Calculated properties

We ran r²SCAN on Ni5 O12 Ta3 (No. 148) (remark: the magnetic order is undecided) and found that its largest atom-resolved magnetic moment is 1.60 μB, its magnetization is 0.49 T, its absolute value of the spin polarization at EF is 100 % and its min(E_non-FM) − EFM is 1 meV per magnetic atom.
When Li1 N16 Ti8 Zn7 (No. 1) is calculated with r²SCAN (remark: the magnetic order is undecided), the largest atom-resolved magnetic moment is 0.05 μB, the magnetization is 0.02 T and the absolute value of the spin polarization at EF is 25 %.
We ran HSE06 on MnTiO4 (Cmmm) and found that its largest atom-resolved magnetic moment is 2.60 μB, its magnetization is 0.00 T and its min(E_non-FM) − EFM is -6 meV per magnetic atom.
When Ba5 O15 Ru4 (No. 166) is calculated with r²SCAN, the largest atom-resolved magnetic moment is 1.35 μB, the magnetization is 0.00 T and the min(E_non-FM) − EFM is -153 meV per magnetic atom.
When Al17 C18 Ir1 Zr36 (No. 187) is calculated with r²SCAN (remark: the magnetic order is undecided), the largest atom-resolved magnetic moment is 0.06 μB, the magnetization is 0.01 T and the absolute value of the spin polarization at EF is 3 %.
When Cu1 Mn1 S2 (No. 33) is calculated with r²SCAN, the largest atom-resolved magnetic moment is 3.91 μB, the magnetization is 0.61 T, the absolute value of the spin polarization at EF is 100 % and the min(E_non-FM) − EFM is 58 meV per magnetic atom.
When Cl15 Li31 Mn1 O8 Se1 (No. 6) is calculated with r²SCAN, the largest atom-resolved magnetic moment is 3.80 μB, the magnetization is 0.00 T and the min(E_non-FM) − EFM is -1 meV per magnetic atom.
We ran r²SCAN on As1 Ba2 Pd1 (No. 11) and found that its largest atom-resolved magnetic moment is 0.03 μB, its magnetization is 0.03 T and its absolute value of the spin polarization at EF is 9 %.
We ran r2SCAN+U on Au1 Ge7 O48 V16 (No. 1) and found that its largest atom-resolved magnetic moment is 0.82 μB and its magnetization is 0.00 T.
We ran r²SCAN on Al3 Li2 Mn2 (No. 139) and found that its largest atom-resolved magnetic moment is 3.20 μB, its magnetization is 0.00 T, its absolute value of the spin polarization at EF is 0.00 % and its min(E_non-FM) − EFM is -33 meV per magnetic atom.
We ran HSEsol on GdIn12Al3F24 (Fmmm) (remark: the magnetic order is undecided) and found that its largest atom-resolved magnetic moment is 6.83 μB, its magnetization is 0.11 T and its min(E_non-FM) − EFM is 0.0 meV per magnetic atom.
When V7FeB8 (Pmm2) is calculated with r²SCAN, the largest atom-resolved magnetic moment is 2.03 μB, the magnetization is 0.00 T, the absolute value of the spin polarization at EF is 0.00 % and the min(E_non-FM) − EFM is -20 meV per magnetic atom.
When S9 V5 (No. 8) is calculated with r²SCAN (remark: the magnetic order is undecided), the largest atom-resolved magnetic moment is 1.73 μB, the magnetization is 0.09 T, the absolute value of the spin polarization at EF is 53 % and the min(E_non-FM) − EFM is -6 meV per magnetic atom.
When LiMn14S14I (I-4) is calculated with HSE06, the largest atom-resolved magnetic moment is 4.31 μB, the magnetization is 0.00 T and the min(E_non-FM) − EFM is -108 meV per magnetic atom.
When Ca3 La3 O12 Os2 (No. 1) is calculated with r²SCAN, the largest atom-resolved magnetic moment is 1.35 μB, the magnetization is 0.00 T and the min(E_non-FM) − EFM is -5 meV per magnetic atom.
When ordered Ti3In0.5Ga0.5 (No. 65) is calculated with r²SCAN, the largest atom-resolved magnetic moment is 0.94 μB, the magnetization is 0.00 T and the absolute value of the spin polarization at EF is 0.00 %.
When F1 Mg1 P2 Sr5 (No. 140) is calculated with r²SCAN, the largest atom-resolved magnetic moment is 0.53 μB, the magnetization is 0.00 T and the min(E_non-FM) − EFM is -146.7 meV per magnetic atom.
When In1 Ni2 O6 Rh1 (No. 146) is calculated with r²SCAN, the largest atom-resolved magnetic moment is 1.31 μB, the magnetization is 0.23 T, the absolute value of the spin polarization at EF is 100 % and the min(E_non-FM) − EFM is 46 meV per magnetic atom.
We ran r²SCAN on tetragonal MnFeAs (No. 129) (remark: the magnetic order is undecided) and found that its largest atom-resolved magnetic moment is 3.85 μB, its magnetization is 0.74 T, its absolute value of the spin polarization at EF is 54 % and its min(E_non-FM) − EFM is -117 meV per magnetic atom. As measured, it has an ordered moment of 3.6 μB (Cu2Sb type, for Mn, M(II) site, mainly Mn).
When Co1 Cu1 Ga2 (No. 225) is calculated with r²SCAN, the largest atom-resolved magnetic moment is 0.88 μB, the magnetization is 0.00 T, the absolute value of the spin polarization at EF is 0.00 % and the min(E_non-FM) − EFM is -33 meV per magnetic atom.
We ran r²SCAN on Co1 Se4 Zn3 (No. 26) and found that its largest atom-resolved magnetic moment is 2.32 μB, its magnetization is 0.00 T and its min(E_non-FM) − EFM is -98 meV per magnetic atom.
When titanium(III) bromide (No. 70) is calculated with rev-vdW-DF2 (remark: the magnetic order is undecided), the largest atom-resolved magnetic moment is 0.81 μB, the magnetization is 0.11 T, the absolute value of the spin polarization at EF is 100 % and the min(E_non-FM) − EFM is 1 meV per magnetic atom.
When As1 Co1 V1 (No. 216) is calculated with r²SCAN, the largest atom-resolved magnetic moment is 1.28 μB, the magnetization is 0.28 T and the absolute value of the spin polarization at EF is 100 %.
We ran r²SCAN on Os1 Zn2 (No. 194) and found that its largest atom-resolved magnetic moment is 0.68 μB, its magnetization is 0.21 T, its absolute value of the spin polarization at EF is 5 % and its min(E_non-FM) − EFM is 4 meV per magnetic atom.